Computed values

AgZnGaTe3 (silver zinc gallium telluride) in C222, (001) surface
functional: r2SCAN+rVV10
surface energy γ: 0.45 J m-2

InAl3As4 in P-43m, (110) surface
functional: r2SCAN+rVV10
surface energy γ: 0.90 J m-2

Ti-Ni-Ga compound Ti3Ni4Ga2 in R-3m, (11-20) surface, spin polarisation off
functional: r²SCAN
surface energy γ: 1.83 J m-2

CaGa4O7 in C2/c, (31-1) surface
functional: r²SCAN
surface energy γ: 1.12 J m-2

BaLa2In2O7 in P42/mnm, (100) surface
functional: r²SCAN
surface energy γ: 1.17 J m-2

BaHf4Se8 (barium hafnium selenide) in R-3m, (01-15) surface
functional: r2SCAN+rVV10
surface energy γ: 0.50 J m-2

Na2CN2 in C2/m, (010) surface
functional: r2SCAN+rVV10
surface energy γ: 0.45 J m-2

Sr4Ir6O19 in I23, (111) surface
functional: r²SCAN
surface energy γ: 1.24 J m-2

CdIn2GeN4 (103) in I-42m
functional: r2SCAN+rVV10
surface energy γ: 1.77 J m-2

Cd2ZnS3 in Cmc21, (010) surface
functional: r2SCAN+rVV10
surface energy γ: 0.56 J m-2

Ti-Nb-Mo compound Ti4Nb3Mo2 in P-1, (22-1) surface
functional: PBEsol
surface energy γ: 2.28 J m-2

Y2Co2Cu in Immm, (001) surface
functional: r²SCAN
surface energy γ: 1.15 J m-2

In-Sn-Bi compound InSn2Bi in Pmmn, (001) surface
functional: r2SCAN+rVV10
surface energy γ: 0.52 J m-2

D019 Co3Pt (0001)
functional: r²SCAN
surface energy γ: 2.10 J m-2

PX-phase lead titanate (120)
functional: r²SCAN
surface energy γ: 0.47 J m-2

TlSe-type InGaTe2 in I4/mcm, (110) surface
functional: RPBE
remark: may be polar
surface energy γ: 0.21 J m-2